{"formula": "first intermediate on the reaction path for Ta–O cleavage by H₂PO₄⁻(aq) in Ta₂O₅ modeled as the TaO(OH)₂-OTaO(OH)₂ cluster", "case": "3 further explicit waters, etchant at 1 mol/L, a path on which the metal first binds the new group; at this point: with the bond whole and a new group other than water on the metal", "xc": "ωB97M-V/SMD//B3LYP-D4", "Wiberg bond order (WBO) of the tantalum–oxygen bond to the leaving group": 0.87}
{"formula": "TS2 for cleavage of the Ta–O bond of the Ta₂O₅ model cluster TaO(OH)₂-OTaO(OH)₂ by HF in water", "case": "4 further explicit waters, etchant at 1 mol/L, a path on which the metal first binds the new group; at this point: 2 H transfers", "xc": "ωB97M-V/SMD//B3LYP-D4", "Wiberg bond order (WBO) of the tantalum–oxygen bond to the leaving group": 0.56, "IAO atomic charge at the Ta centre [e]": 1.96, "intrinsic atomic orbital (IAO) charge of the departing oxygen [e]": -0.85}
{"formula": "the third transition state in the aqueous cleavage of the Ta-O bond of TaO(OH)2-OTaO(OH)2 (a cluster model of Ta2O5) by HF2⁻", "case": "3 further explicit waters, etchant at 1 mol/L, a path on which the metal first binds the new group; at this point: Ta-F forms", "xc": "ωB97M-V/SMD//B3LYP-D4", "Wiberg bond order (WBO) of the tantalum–oxygen bond to the leaving group": 0.75, "IAO atomic charge at the Ta centre [e]": 1.97, "intrinsic atomic orbital (IAO) charge of the departing oxygen [e]": -0.81, "WBI of the forming Ta–F bond": 0.04}